Relaxed structures from a DFT study of B on Ga's site next to Ga on As's site in GaAs (F-43m)

They can include metastable forms, forms that only their symmetry keeps from distorting, and reference structures, such as a clean host or a free molecule. Many lattices were held, and may come from another functional. Learned potentials proposed many of the starting structures, and made any amorphous part.

A supercell with the defect (107 As, 1 B and 108 Ga atoms, charge +1, net moment 1 μB), relaxed in HSE06:
216
Lattice="0 0 -17.0037 17.0042 0 0 0 -17.0043 0" pbc="T T T"
Ga 11.324 -16.996 -17
Ga 2.835 -14.171 -16.997
Ga 8.495 -14.168 -17
Ga 14.167 -14.164 -17.001
Ga 0.006 -11.343 -16.998
Ga 5.665 -11.326 -16.991
Ga 8.49 -8.5 -16.993
Ga 11.324 -5.669 -17
Ga 8.5 -2.837 -16.998
Ga 14.129 -2.806 -16.987
Ga 2.854 -8.453 -16.885
Ga 5.607 -5.67 -16.919
As 1.417 -15.591 -15.587
As 7.074 -15.6 -15.583
As 12.75 -15.584 -15.587
As 4.255 -12.757 -15.583
As 15.592 -12.752 -15.583
As 9.912 -12.744 -15.581
As 1.428 -9.936 -15.576
As 7.065 -9.899 -15.573
As 12.762 -9.912 -15.575
As 9.917 -7.088 -15.583
As 7.088 -4.258 -15.579
As 12.739 -4.248 -15.586
As 4.224 -1.454 -15.586
As 9.914 -1.418 -15.585
As 15.586 -1.413 -15.601
As 15.606 -7.07 -15.535
As 4.142 -6.964 -15.373
Ga 1.837 -4.373 -15.167
Ga 14.166 -17 -14.166
Ga 0.007 -14.171 -14.169
Ga 5.667 -14.177 -14.166
Ga 11.333 -14.166 -14.166
Ga 2.851 -11.346 -14.153
Ga 8.49 -11.327 -14.163
Ga 14.205 -11.312 -14.164
Ga 11.335 -8.5 -14.164
Ga 8.502 -5.676 -14.16
Ga 14.149 -5.64 -14.15
Ga 5.606 -2.919 -14.169
Ga 16.988 -2.86 -14.225
Ga 11.325 -2.831 -14.162
Ga 2.832 -0.009 -14.172
Ga 8.475 -0.028 -14.165
Ga 0.119 -8.453 -14.15
Ga 5.651 -8.484 -14.14
B 2.934 -5.779 -14.069
As 1.631 -6.964 -12.862
As 4.139 -4.457 -12.865
As 4.249 -15.599 -12.754
As 9.909 -15.602 -12.759
As 15.593 -15.591 -12.757
As 7.089 -12.763 -12.75
As 12.771 -12.742 -12.759
As 15.639 -9.87 -12.763
As 15.601 -4.256 -12.754
As 1.418 -1.454 -12.78
As 7.038 -1.465 -12.764
As 12.755 -1.42 -12.755
As 1.421 -12.757 -12.749
As 4.268 -9.937 -12.735
As 9.926 -9.925 -12.75
As 7.104 -7.101 -12.737
As 12.756 -7.088 -12.749
As 9.917 -4.254 -12.749
Ga 2.863 -8.484 -11.353
Ga 0.085 -5.67 -11.397
Ga 2.835 -2.919 -11.398
Ga 2.838 -14.177 -11.337
Ga 8.505 -14.18 -11.334
Ga 14.176 -14.168 -11.337
Ga 5.681 -11.353 -11.323
Ga 0.013 -11.326 -11.339
Ga 11.347 -11.339 -11.334
Ga 8.518 -8.515 -11.323
Ga 14.191 -8.496 -11.337
Ga 5.655 -5.7 -11.349
Ga 11.336 -5.669 -11.334
Ga 8.489 -2.842 -11.339
Ga 14.171 -2.829 -11.332
Ga 5.664 -0.019 -11.34
Ga 11.333 -0.002 -11.337
Ga 17.002 -0.013 -11.345
As 15.638 -7.074 -9.962
As 4.239 -1.465 -9.966
As 1.421 -15.6 -9.93
As 7.08 -15.599 -9.924
As 12.753 -15.586 -9.925
As 4.254 -12.763 -9.915
As 9.923 -12.756 -9.92
As 15.595 -12.745 -9.927
As 1.431 -9.899 -9.939
As 7.094 -9.928 -9.91
As 12.767 -9.914 -9.924
As 4.267 -7.101 -9.9
As 9.927 -7.088 -9.913
As 1.424 -4.258 -9.916
As 7.065 -4.262 -9.939
As 12.758 -4.255 -9.922
As 9.912 -1.423 -9.927
As 15.591 -1.42 -9.919
Ga 14.17 -17 -8.506
Ga 0.004 -14.168 -8.51
Ga 5.67 -14.18 -8.499
Ga 11.338 -14.171 -8.502
Ga 2.841 -11.327 -8.514
Ga 8.509 -11.342 -8.495
Ga 14.176 -11.335 -8.503
Ga 0.011 -8.5 -8.514
Ga 5.681 -8.514 -8.486
Ga 11.347 -8.503 -8.499
Ga 2.844 -5.676 -8.502
Ga 8.49 -5.674 -8.514
Ga 14.199 -5.671 -8.528
Ga 0.006 -2.837 -8.505
Ga 5.664 -2.842 -8.515
Ga 11.332 -2.835 -8.507
Ga 2.839 -0.028 -8.529
Ga 8.5 -0.004 -8.504
As 4.245 -15.602 -7.095
As 9.917 -15.588 -7.087
As 15.588 -15.58 -7.092
As 7.084 -12.756 -7.081
As 12.755 -12.75 -7.087
As 1.423 -12.744 -7.092
As 4.254 -9.925 -7.078
As 9.923 -9.917 -7.081
As 15.595 -9.912 -7.091
As 1.421 -7.088 -7.087
As 7.091 -7.088 -7.077
As 12.77 -7.079 -7.094
As 4.254 -4.254 -7.087
As 9.908 -4.254 -7.096
As 15.59 -4.251 -7.091
As 1.419 -1.418 -7.09
As 7.077 -1.423 -7.092
As 12.749 -1.414 -7.093
Ga 0.004 -16.996 -5.68
Ga 11.333 -17.002 -5.671
Ga 2.838 -14.166 -5.671
Ga 8.502 -14.171 -5.666
Ga 14.171 -14.165 -5.67
Ga 0.002 -11.331 -5.669
Ga 5.67 -11.339 -5.657
Ga 11.338 -11.336 -5.667
Ga 2.84 -8.5 -5.669
Ga 8.506 -8.503 -5.657
Ga 14.173 -8.503 -5.672
Ga 0.004 -5.669 -5.68
Ga 5.67 -5.669 -5.668
Ga 11.325 -5.673 -5.679
Ga 2.842 -2.831 -5.679
Ga 8.497 -2.835 -5.672
Ga 14.168 -2.832 -5.682
Ga 5.667 -0.002 -5.671
As 1.417 -15.584 -4.254
As 7.079 -15.586 -4.251
As 12.75 -15.582 -4.254
As 15.589 -12.746 -4.252
As 1.418 -4.248 -4.266
As 12.737 -4.239 -4.267
As 9.911 -1.414 -4.256
As 15.578 -1.404 -4.268
As 9.917 -12.75 -4.249
As 4.245 -12.742 -4.233
As 1.428 -9.912 -4.242
As 7.08 -9.914 -4.238
As 12.754 -9.914 -4.25
As 4.255 -7.088 -4.248
As 9.91 -7.079 -4.234
As 15.594 -7.078 -4.25
As 7.082 -4.255 -4.247
As 4.249 -1.42 -4.249
Ga 14.138 -5.675 -2.866
Ga 2.854 -5.641 -2.855
Ga 0.017 -2.806 -2.875
Ga 2.838 -17 -2.838
Ga 8.497 -17 -2.835
Ga 14.166 -16.995 -2.838
Ga 0.003 -14.164 -2.838
Ga 5.667 -14.168 -2.829
Ga 11.334 -14.165 -2.833
Ga 2.84 -11.312 -2.799
Ga 8.501 -11.335 -2.829
Ga 14.169 -11.331 -2.835
Ga 5.667 -8.496 -2.813
Ga 11.332 -8.503 -2.831
Ga 16.999 -8.505 -2.835
Ga 8.476 -5.671 -2.805
Ga 5.672 -2.828 -2.833
Ga 11.322 -2.832 -2.837
As 15.545 -4.182 -1.459
As 4.247 -15.591 -1.412
As 9.912 -15.58 -1.417
As 15.582 -15.575 -1.422
As 1.421 -12.752 -1.413
As 7.077 -12.745 -1.409
As 12.752 -12.746 -1.415
As 4.241 -9.87 -1.365
As 9.913 -9.912 -1.409
As 15.597 -9.916 -1.407
As 1.469 -7.07 -1.398
As 7.042 -7.074 -1.366
As 12.755 -7.078 -1.411
As 4.249 -4.256 -1.403
As 9.913 -4.251 -1.414
As 1.402 -1.413 -1.419
As 7.085 -1.42 -1.413
As 12.736 -1.404 -1.426
Ga 16.773 -5.825 -0.231
Ga 16.997 -16.989 -0.007
Ga 11.335 -11.331 0.001
Ga 14.169 -8.505 -0.005
Ga 2.778 -2.86 -0.016
Ga 5.659 -0.013 -0.003
